Simulation summary

HSE06 gives the (010) surface of monoclinic BaZnIn in C2/m (7.5 Å thin film) a calculated band gap of 0.0 eV.
HSE06 gives the (10-10) surface of hexagonal Cu11Al in P-62m (7.6 Å thin film) (remark: doubtful: it includes the strain energy of another functional's geometry) a surface formation energy of 1.6 J m-2.
r²SCAN gives substitutional Hf on the Ca site (HfCa) in orthorhombic Ca2RhPt3Si4 in C222 (1 of 6 replaced) an average DOS within approximately ±0.4 eV of the Fermi level of 0.368 states/eV per atom.
LDA predicts that tetragonal LaAgCuGe2 in I-4m2 (remark: doubtful: it includes the strain energy of another functional's geometry) has a ΔE_f of -0.5 eV atom⁻¹.